| formula | symmetry | system | method | result |
|---|---|---|---|---|
| Cu3O4Sr | P4/mmm | - | DFT (PBEsol) | N(E) within ~0.4 eV of E_F 0.319 states/eV per atom; spin polarization near the Fermi level 17.51 %; largest local spin magnetic moment μ_spin 0.405 Bohr magnetons |
| O4PtSn | I41md | Pt-site Fe, doped with 25% iron | PBEsol+DMFT | largest long-lived d-shell local moment in the paramagnetic state 4.141 Bohr magnetons; largest instantaneous d-shell magnetic moment 4.245 Bohr magnetons |
| AuGeAs2 | I-42d | neutral As vacancy, 32-atom cell | r2SCAN meta-GGA | average displacement of first-nearest-neighbor atoms away from the defect site 0.028 Å; maximum host-atom displacement 0.404 Å |
| Ag2F6Mn | C2/m | F-site O (site 2 of 2), doped with 16.7% oxygen | PBEsol+DMFT | largest long-lived d-shell local moment in the paramagnetic state 2.690 Bohr magnetons; largest instantaneous d-shell magnetic moment 2.921 Bohr magnetons |